Formula  Space group  Functional  Result
CuGaSeS  I212121  DFT-r2SCAN  Δa/a (%) per 1% ΔV/V 0.35; Δb/b (%) per 1% ΔV/V 0.33; relative change in cell parameter c (%) for a relative volume change of 1% 0.32
RuSiP3O11  R-3c  DFT-r2SCAN  Δa/a (%) per 1% ΔV/V 0.41; relative change in cell parameter c (%) for a relative volume change of 1% 0.18
anhydrite (calcium sulfate)  Cmcm, #63  DFT-r2SCAN  Δa/a (%) per 1% ΔV/V 0.40; Δb/b (%) per 1% ΔV/V 0.29; relative change in cell parameter c (%) for a relative volume change of 1% 0.32
MnNbP  Pnma, #62  DFT-r2SCAN  Δa/a (%) per 1% ΔV/V 0.29; Δb/b (%) per 1% ΔV/V 0.27; relative change in cell parameter c (%) for a relative volume change of 1% 0.44
Ta3SnS6  P63/mcm, #193  DFT-r2SCAN  Δa/a (%) per 1% ΔV/V 0.23; relative change in cell parameter c (%) for a relative volume change of 1% 0.53
dolomite-type SrSnB2O6  -  DFT-r2SCAN  Δa/a (%) per 1% ΔV/V 0.16; relative change in cell parameter c (%) for a relative volume change of 1% 0.67
In2SeS2  I41md, #109  r²SCAN+rVV10  Δa/a (%) per 1% ΔV/V 0.30; relative change in cell parameter c (%) for a relative volume change of 1% 0.39
HoSI  Pmmn, #59  r²SCAN+rVV10  Δa/a (%) per 1% ΔV/V 0.10; Δb/b (%) per 1% ΔV/V 0.02; relative change in cell parameter c (%) for a relative volume change of 1% 0.88
hexagonal germanium dioxide  -  DFT-r2SCAN  Δa/a (%) per 1% ΔV/V 0.41; relative change in cell parameter c (%) for a relative volume change of 1% 0.17
PbPd2Tb2  P4/mbm, #127  DFT-r2SCAN  Δa/a (%) per 1% ΔV/V 0.30; relative change in cell parameter c (%) for a relative volume change of 1% 0.39
BaSeO3  P21/m  DFT-r2SCAN  Δa/a (%) per 1% ΔV/V 0.25; Δb/b (%) per 1% ΔV/V 0.29; relative change in cell parameter c (%) for a relative volume change of 1% 0.54
NiVP  Pnma, #62  DFT-r2SCAN  Δa/a (%) per 1% ΔV/V 0.35; Δb/b (%) per 1% ΔV/V 0.39; relative change in cell parameter c (%) for a relative volume change of 1% 0.27